PBE0-D3(BJ)//ωB97X-D3(BJ) run on the gas-phase dissociative electron attachment e⁻ + AlMe2(OMe) → AlMe2 + OCH3⁻ (remark: not checked against measurements) finished: reaction threshold energy from thermochemistry at 0 K = 3.33 eV
DFT-r2SCAN run on 3C-SiC (F-43m) with Bi on 3.7% of the C sites (1.8×10²¹ cm⁻³), periodic array of neutral dopants, at the undoped r2SCAN lattice, no spin-orbit coupling (remark: not checked against measurements; the valence band edge is ill-defined) finished: theoretical mean energy of the Bi p level in the gap (above the valence band edge) = 0.57 eV, theoretical bottom of the Bi p level in the gap (above the valence band edge) = 0.10 eV, theoretical top of the Bi p level in the gap (above the valence band edge) = 1.00 eV, occupied fraction of the Bi p-like level inside the energy gap = 100 %, share on Bi of the Bi p level in the gap = 30 %
r2SCAN + dilute-defect thermodynamics run on Ti5Si3 (P6_3/mcm, No. 193), Vac_Si defect (remark: not checked against measurements; it's magnetic in only some functionals) finished: low-T effective defect formation energy, E_f^eff, for the on-stoichiometry crystal = 2.15 eV
r2SCAN on HSE06 geometries run on rutile TiO2, Cu_Ti defect, charge -2, spin 1/2, about C2h symmetry, nucleus: Ti with 6 O at 1.85 to 2.12 Å, 3.44 Å from the atom with the most spin, mean of 2 alike (remark: hardly checked against measurements for such a metal; in a test radical the isotropic part was over 25% off the all-electron value) finished: isotropic part of the ⁴⁷Ti hyperfine tensor = -1.53 MHz, A_dip(⁴⁷Ti) (A∥ = A_iso + 2A_dip) = -0.39 MHz
ωB97X-D3(BJ) run on transition state for MoF6 + Si(CH3)(OSiH3)3 → Mo(CH3)F5 + SiF(OSiH3)3 in the gas phase, singlet path; second reactant: a molecular model of a methyl; surface modeled: a low-k organosilicate finished: modulus of the imaginary frequency ω‡ = 275 1/cm, Hirshfeld fragment charge (first reactant) = -0.02 e
r2SCAN+rVV10 run on layered hexagonal GaN, held flat, with Zr substituted on 6.25% of cation sites and 2.08% of cation sites left vacant for charge compensation, fully relaxed, single Ga44Zr3N48 SQS (remark: the same calculation in HSE06 missed its lab check) finished: theoretical E_g (counting any defect levels) = 1.8 eV
binary-encounter-Bethe (BEB) theory on Hartree-Fock orbitals with an ωB97M-V threshold run on gaseous Co(C2H4)2, name: bis(ethylene)cobalt (remark: not checked against measurements; its ionization threshold is unsure; Hartree-Fock's electronic state may differ from DFT's; spin-contaminated) finished: Maxwellian electron-impact ionization rate coefficient at T_e = 2 eV = 1.6e-15 m³/s, Maxwellian electron-impact ionization rate coefficient at T_e = 3 eV = 6.9e-15 m³/s, Maxwellian electron-impact ionization rate coefficient at T_e = 5 eV = 2.8e-14 m³/s, Maxwellian electron-impact ionization rate coefficient at T_e = 10 eV = 1.1e-13 m³/s
harmonic transition-state theory on RPBE//rev-vdW-DF2 run on the reaction CH2CCHCC* → CHCCHCC* + H* on Al/Rh-terminated RhAl(110) finished: log10 of the forward rate constant in s⁻¹ at 200 °C = 8.4, log10 of the forward rate constant in s⁻¹ at 300 °C = 9.3, log10 of the forward rate constant in s⁻¹ at 400 °C = 10.0, log10 of the reverse rate constant in s⁻¹ at 300 °C, per site at unit coverages = 7.3
r2SCAN+rVV10 run on substrate-free Hf0.5Zr0.5O2 film with a thickness of 4 cation layers, cut parallel to the (111) plane of the polar Pca21 crystal, polar c axis, alternating Hf/Zr planes, 1 × (F⁻ added to the positive face, O → F on the negative face) per 45 Å² surface cell (remark: not checked against measurements) finished: effective coordination number CN_eff for cation plane 1, starting from the surface with positive polarization charge = 5.8, effective coordination number CN_eff for cation plane 2, starting from the surface with positive polarization charge = 6.7, effective coordination number CN_eff for cation plane 3, starting from the surface with positive polarization charge = 6.8, effective coordination number CN_eff for cation plane 4, starting from the surface with positive polarization charge = 5.9
ωB97M-V/SMD//B3LYP-D4 run on the second transition state in the aqueous cleavage of the Si-H bond of Si-H at a corner of a ten-atom cage cut from silicon and capped with H, as on a (111) face (a cluster model of silicon) by HF2⁻, 3 further explicit waters, etchant at 1 mol/L, associative path; at this point: Si-H breaks and H transfer finished: Wiberg bond index (WBI) for the Si-H bond to the departing group = 0.34, central Si atomic charge (IAO) = 0.54 e, IAO charge on the leaving H = -0.28 e
rev-vdW-DF2 run on MoS2 (P6_3/mmc, No. 194), 2H polytype, [2-1-10] uniaxial tension, all other stress components zero (remark: the structure may change to another form before the highest stress) finished: true stress at 22.5% tensile strain = 16.2 GPa
RPA@PBEsol//r2SCAN+rVV10 run on RuO4 adsorbed on hydroxylated α-cristobalite SiO2(101) with 4.9 single Si–OH groups per nm², non-dissociative adsorption, θ = 0.61 nm⁻² (remark: not checked against measurements) finished: ΔE_ads (negative means binding) = -0.31 eV
rev-vdW-DF2 run on HCHO adsorbed on bare W(110), coverage 0.88 per nm², intact finished: minimum O-W distance between adsorbate O and surface W = 2.08 Å
DFT-r2SCAN run on amorphous Ga-Zn-O with Ga:Zn = 1:2, Ga atom (neighbours O at 1.82, 1.83 and 1.87 Å; nearest metal Zn at 2.84 Å; 1.81 Å from the defect) with the most spin in its sphere at an O vacancy (charge +1; the missing O was bonded to 2 Ga and 2 Zn; nearest metals Zn at 1.7 Å, Ga at 1.8 Å, Ga at 2.2 Å, Zn at 2.9 Å and Ga at 3.6 Å) (remark: not checked against measurements; a learned potential made the glass; this method's Ga and In couplings were 30 to 70% too small in two measured radicals; the isotropic part lacks core polarization; this form is never the stable one in HSE06) finished: ⁶⁹Ga isotropic hyperfine coupling constant = 1074 MHz, ⁶⁹Ga principal HFCC (smallest in magnitude) = 1013 MHz, ⁶⁹Ga hyperfine principal value (intermediate in magnitude) = 1022 MHz, principal value of A(⁶⁹Ga) with the largest magnitude = 1188 MHz
LAK on r2SCAN geometries run on amorphous mixed oxide of indium, gallium and zinc in the atomic proportions 1:2:1, O atom (bonded to 2 In and 2 Ga; 2.74 Å from the defect) at an O vacancy holding two H (charge 0; as two H on metals; the missing O was bonded to 3 In; nearest metals In at 2.1 Å, In at 2.1 Å, In at 2.1 Å, Ga at 3.2 Å and Zn at 3.7 Å) (remark: such values missed their lab check; a learned potential made the glass) finished: ¹⁷O quadrupole coupling C_Q (eQV_zz/h) = -2.13 MHz
rev-vdW-DF2 run on CH3F bound to the (001) face of β-Mo2N terminated by both molybdenum and nitrogen (remark: this method missed its lab check) finished: binding energy to the surface (negative if bound) = -0.48 eV, formation energy relative to CH4(g), HF(g) and H2(g) = 0.63 eV
DD-RSH-CAM run on ordered Ga0.125Al0.875N (Cm, No. 8), As_N defect, ordered alloy, 2a site coordinated by 3 Al and 1 Ga at an average distance of 1.91 Å (remark: a further charge may be stable) finished: highest thermodynamically stable charge state = 6 e, lowest stable defect charge state = 0.00 e
DFT-r2SCAN run on amorphous mixed oxide of indium, gallium and zinc in the atomic proportions 2:1:2, O atom (bonded to 1 In, 1 Ga and 1 Zn; 3.48 Å from the defect) at interstitial H (charge -1; as H on metal; nearest metals Zn at 1.6 Å, Ga at 1.8 Å, In at 3.0 Å, Zn at 3.5 Å and In at 3.5 Å) (remark: not checked against measurements; a learned potential made the glass; usually not the lowest form at this charge; includes a lasting rearrangement of the glass; without the cell's charged background, about 0.2 eV higher per unit of positive charge; with the core hole its sign may differ) finished: initial-state O 1s core-level shift (CLS) from the mean O binding energy in the defect-free film = -0.21 eV, initial-state contribution to the O 1s binding energy shift, referenced to the same atom with no defect present = -0.23 eV
r2SCAN+rVV10//rev-vdW-DF2 run on MoH adsorbed on Mo(110) (remark: the same calculation in rev-vdW-DF2 missed its lab check) finished: ΔE_form with Mo(s) and H2(g) as reference states = 0.53 eV
transition-state theory on ωB97M(2)//PBE0-D3(BJ) run on gas-phase reaction Mo(OiPr)6 → Mo(OH)(OiPr)5 + propene (remark: not checked against measurements) finished: log10(k∞/s⁻¹) at 200 °C = -11.0, log10(k∞/s⁻¹) at 300 °C = -6.7, log10(k∞/s⁻¹) at 400 °C = -3.6
HSE06 on r2SCAN geometries run on amorphous Ga-Zn-O with Ga:Zn = 1:5, Zn atom (neighbours O at 1.82, 1.89 and 1.89 Å; nearest metal Zn at 2.71 Å; 2.44 Å from the defect) at an O vacancy (charge +2; the missing O was bonded to 4 Zn; nearest metals Zn at 2.1 Å, Zn at 2.3 Å, Zn at 2.3 Å, Zn at 2.4 Å and Zn at 2.9 Å) (remark: such values missed their lab check; a learned potential made the glass) finished: nuclear quadrupole coupling constant C_Q of ⁶⁷Zn = 58.4 MHz, η_Q = 0.44
rev-vdW-DF2 run on loss of one H atom from adsorbed MoO(OH)Cl2 to the surface, forming MoO2Cl2* and H*, on Si-terminated Mo5Si3(110) (remark: this method missed its lab check; a bond is so stretched that an adsorbate may be little more than its pieces; a lower path, on which other bonds change too, may exist; the barrier may be far too high, as the path may not begin at the reactant's lowest pose) finished: reaction barrier measured from the adsorbed reactant = 1.51 eV
ωB97M-V/SMD//B3LYP-D4 run on second transition state in the aqueous cleavage of the Ti-N bond of Ti(OH)3-NHTi(OH)3 (a cluster model of the oxidised surface of a nitride of Ti) by H2O2 (keeping its O-O bond), 3 further explicit waters, etchant at 1 mol/L, a path on which the metal first binds the new group; at this point: H transfer finished: Wiberg bond index (WBI) for the Ti-N bond to the departing group = 0.48, central Ti atomic charge (IAO) = 1.38 e, IAO charge on the leaving N = -0.96 e
r2SCAN-D4//ωB97X-D3(BJ) run on the gas-phase dissociation NEt2 → CH3CH2NCH2 + CH3, parent molecule: diethylaminyl radical (remark: not checked against measurements) finished: BDE(0 K) = 1.06 eV
r2SCAN + Landauer transport run on O-decorated hcp Ru (9 -5 -4 -3)/(-3 8 -5 -7) 77° asymmetric GB, energetically lowest configuration sampled, 8.69 solute atoms per square nanometre (remark: this method missed its lab check on pure metals' clean boundaries; the solute changed the boundary's structure; a lower structure may exist) finished: solute-induced increase in specific grain boundary resistance = 0.299 fΩ m², areal resistance = 1.00 fΩ m², R̄ (incident from (9 -5 -4 -3) grain) = 60.0 %, R̄ (incident from (-3 8 -5 -7) grain) = 63.0 %, area-normalised Landauer conductance, G/A = 0.6132 ×10¹⁵ S/m²
PBE0-D3(BJ) run on the gas-phase reaction Ca(EtCp)2 → Ca(EtCp) + EtCp finished: shortest Ca-C distance to the leaving group in the reactant geometry = 2.603 Å, longest Ca-C contact to the leaving ligand before dissociation, in the reactant = 2.618 Å, total Mayer-Wiberg bond order to the leaving ligand = 0.37, Bader charge of the leaving ligand in the reactant = -0.75 e, D_e (frozen fragment geometries) = 407 kJ/mol
DFT-PBEsol run on HfO2 (P2_1/c, No. 14), monoclinic baddeleyite phase, a < b < c, β = 100°, [010] tension, all other stress components relaxed (remark: not checked against measurements) finished: ε_eng at peak tensile stress = 11.2 %
DFT-r2SCAN run on interstitial hydrogen in amorphous indium gallium zinc oxide (In:Ga:Zn = 1:1:4), averaged across samples, E_F at the CBM, relative to half the H2 energy (remark: a learned potential made the glass; the activation energy is too high, to judge by measurements) finished: E_f + E_m (lowest formation energy, long-range migration barrier), q = +1 = 0.07 eV
DFT-r2SCAN run on amorphous InGaZnO4 of low density (4.75 g/cm³), O atom (bonded to 2 In, 1 Ga and 1 Zn; 2.92 Å from the defect) at interstitial H (charge +1; as a hydroxyl; nearest metals In at 2.5 Å, In at 2.5 Å, Zn at 2.6 Å, In at 2.7 Å and In at 2.7 Å) (remark: such values missed their lab check; a learned potential made the glass) finished: ¹⁷O quadrupole coupling C_Q (eQV_zz/h) = -1.41 MHz, η_Q = 0.43
LAK on r2SCAN geometries run on amorphous In-Ga-O with In:Ga = 1:1, O atom (bonded to 2 In and 1 Ga; 3.34 Å from the defect) at an O vacancy (charge 0; the missing O was bonded to 1 In and 2 Ga; nearest metals Ga at 1.4 Å, Ga at 1.6 Å, In at 2.6 Å, In at 3.8 Å and In at 3.9 Å) (remark: such values missed their lab check; a learned potential made the glass) finished: ¹⁷O quadrupole coupling C_Q (eQV_zz/h) = 3.38 MHz
PBE0-D3(BJ)//ωB97X-D3(BJ) run on the gas-phase ion-pair formation e⁻ + MoO2I2 → MoOI2⁺ + O⁻ + e⁻ (remark: not checked against measurements) finished: reaction threshold energy from thermochemistry at 0 K = 13.04 eV
DFT-r2SCAN run on HfO2 (polar orthorhombic Pca2₁) doped with Be on 6.25% of the cation sublattice and charge-balanced by vacancies on 3.12% of O sites, fully relaxed, single Hf30Be2O62 SQS (remark: not checked against measurements) finished: bulk modulus (Voigt–Reuss–Hill average) = 198 GPa, VRH shear modulus = 96 GPa